Calculated properties

formula  space group  case  functional  remark  surface energy [J/m2]
MgTiN2  R-3m  (11-20) surface, 10.5 Å film  MACE-MPA-0 (machine-learned potential)  -  2.3
Ti5Ge  Cmmm  (010) surface, 12.7 Å film  PBEsol  -  2.1
trigonal Cd6Se5Te(10-10)  P31m  19.6 Å thick film  PBEsol  -  0.3
monoclinic CrI3Rb(100)  C2/m  20.4 Å thick film  HSE12  doubtful: it includes the strain energy of another functional's geometry  0.1
cubic AlCoRuTi(110)  F-43m  8.3 Å thick film  SevenNet-0 (machine-learned potential)  -  1.9
Ruddlesden-Popper Ba2O4Zr(100)  I4/mmm  6.3 Å thick film  r2SCAN+D3(BJ)-ATM  -  1.2
TlSe-type In0.5Ga0.5Te(100)  -  4.1 Å thick film  HSE06  doubtful: it includes the strain energy of another functional's geometry  0.2
monoclinic CaO5Se2(001)  C2/c  8.0 Å thick film  r2SCAN  -  0.3
tetragonal GaHf4Zn(101)  P4/mcc  4.0 Å thick film  HSE06  doubtful: it includes the strain energy of another functional's geometry  1.8
orthorhombic GeLa5Sn2(010)  Pbam  6.3 Å thick film  PET-OMat-S (machine-learned potential)  -  0.8
orthorhombic GeIrTi(001)  Pnma  3.7 Å thick film  HSE06  doubtful: it includes the strain energy of another functional's geometry  1.9
tetragonal MnNb8(100)  I4/mmm  14.5 Å thick film  PBEsol  -  2.6
YZnNiGe2  I-4m2  (100) surface, 4.0 Å film  HISS  doubtful: it includes the strain energy of another functional's geometry  1.4
tetragonal PdSi3Sr(100)  I4mm  4.3 Å thick film  r2SCAN+SOC  doubtful: it includes the strain energy of another functional's geometry  0.9
tetragonal C4Ta2WZr(100)  I-4m2  6.7 Å thick film  PET-MAD-S 1.6 (machine-learned potential)  -  1.4
orthorhombic ordered ZnS0.2Te0.8(100)  Imm2  8.4 Å thick film  Stillinger-Weber (force field)  -  0.8
Cs3RbNa2As2  P3m1  (11-20) surface, 8.1 Å film  MS-B86bl  doubtful: it includes the strain energy of another functional's geometry  0.2
rhombohedral AgAl2Cu4Ni(11-20)  R3m  10.3 Å thick film  r2SCAN+rVV10  doubtful: it includes the strain energy of another functional's geometry  1.7
tetragonal ordered Mg0.5Zn0.5O(100)  P4/nmm  6.0 Å thick film  SevenNet-0 (machine-learned potential)  -  1.7
Ti2TaGe2  P4/mbm  (100) surface, 13.5 Å film  SCAN+rVV10  doubtful: it includes the strain energy of another functional's geometry  2.8
tetragonal Mg4NiRh(100)  I422  6.2 Å thick film  r2SCAN+rVV10  -  1.6
Sr2Cu  I4/mcm  (100) surface, 11.4 Å film  PET-OMat-S (machine-learned potential)  doubtful: the cells may differ in a second way, such as a distortion that only some of them made, so their differences needn't come from the stated change  0.2
tetragonal O6TiZr2(101)  P42/mnm  8.5 Å thick film  PBEsol  -  1.0
tetragonal F4Fr5H(001)  I4/m  12.3 Å thick film  r2SCAN  -  0.1